{"formula": "Y6ZnGeN8", "sg": "P-42m", "case": "neutral Ge interstitial, 32-atom cell", "xc": "LC-ωPBE", "remark": "doubtful", "calculated max. energy gap near EF [eV]": 5.402}
{"formula": "Ge₇Ni₁₂Pd₂", "sg": "P6̄", "case": "neutral palladium vacancy defect (Vac_{Pd}) (site 1 of 2), supercell size: 42 atoms, reference: pure elements", "xc": "r²SCAN+rVV10", "formation energy [eV]": 1.21}
{"formula": "CoNi₂Ru", "sg": "R3̄m", "xc": "mTASK", "net magnetization [μB/atom]": 1.03}
{"formula": "N₅Ti₂Zr₃", "sg": "I4/mmm", "case": "(001) surface, d_slab = 11.1 Å", "xc": "HSE06", "remark": "doubtful: it includes the strain energy of another functional's geometry", "surface energy per unit area [J m⁻²]": 1.21}
{"formula": "delafossite CoO₂Pt", "xc": "LDA", "electronic DOS in a window of about ±0.4 eV centered on the Fermi energy [states/eV per atom]": 0.302}
{"formula": "Ag₂HgBr₄ (silver tetrabromomercurate)", "sg": "I4̄", "xc": "PET-OMat-S (machine-learned potential)", "isotropic shear modulus μ (Hill approximation) [GPa]": 4.87, "VRH Young's modulus [GPa]": 12.50, "C11 [GPa]": 13.69, "C12 [GPa]": 8.80, "C13 [GPa]": 7.29, "C33 [GPa]": 12.71}
{"formula": "CuNb₅", "sg": "P2/m", "xc": "PBEsol", "volume [Å³ per atom]": 16.6}
{"formula": "Si8P7N", "sg": "Cm", "xc": "r2SCAN", "photon energy at which the absorption coefficient reaches 10 μm⁻¹ [eV]": 1.811, "optical reflectivity at a wavelength of 589 nm [%]": 36.98, "refractive index at 589 nm": 3.927, "imaginary part of the refractive index at 589 nm": 0.805, "refractive index at 193 nm": 1.754, "imaginary part of the refractive index at 193 nm": 2.694}